* CdSr3CaO5 [Cm, #8]: DFT (PBEsol) CdSr4O5–CdCa4O5 mixing energy (C2/m endmembers as reference) 13.97 meV atom⁻¹